Calculated properties

Neutral v_Sc (site 2 of 2) in Sc2TiVO6 (space group R3) (supercell of 40 atoms) was studied in AM05 (remark: not the ground state; doubtful), where its calculated largest gap near EF equals 0.429 eV.
CsKCd2Sb2 (space group P-3m1) was studied in r2SCAN+SOC (remark: doubtful: the gap is so narrow that the bands may be inverted), where its average electron effective mass equals 0.04 m_e.
Within DFT (PBEsol), Mg_Ca in beta-CaB2H8 (space group P42/m) (substituted fraction x = 1/4) is found to have a ΔE_sub of 2.02 eV.
Within OFR2, SnPtO4 (space group C2/m) (remark: doubtful) is found to have an average electron effective mass of 2.00 m_e.
Bi_Te (site 3 of 4) in Cd3SeTe2 (space group Cm) (substituted fraction x = 1/12) was studied in DFT (PBEsol) (remark: doubtful), where its ΔE_sub equals 1.88 eV.
W2Sn2Te3S5 (space group P1) was studied in HSEsol (remark: doubtful: it includes the strain energy of another functional's geometry), where its ΔE_mix vs. Cm WSnTe4 and Cm WSnS4 equals 6.376 meV/atom.
Within HSE06 hybrid DFT, Sr4O3F2 (space group C2/m) is found to have a calculated band gap Eg of 4.78 eV.
Within r2SCAN+D3(BJ), Zn5S4Te (space group I-4) is found to have an average electron effective mass of 0.17 m_e.
Within DFT-LDA, Ag6Al (space group I4/mmm) is found to have a DOS near EF (about ±0.2 eV) of 0.267 states/eV per atom.
Within r2SCAN meta-GGA, Ca2PtAu(010) (space group P21/m) (8.8-Å-thick slab) is found to have a work function of 2.99 eV.
Hg5SeTe4 (space group Cm) was studied in Stillinger-Weber (force field), where its compression modulus equals 44 GPa.
Cd_Ag (site 1 of 2) in AgCrTiS4 (space group P2/m) (substituted fraction x = 1/4) was studied in r2SCAN meta-GGA (remark: doubtful: the moment doesn't fit the electron count, so bands are partly filled on this k-mesh), where its total spin moment per cell equals 11.62 μ_B and its largest local magnetic moment (spin contribution) equals 2.852 μ_B.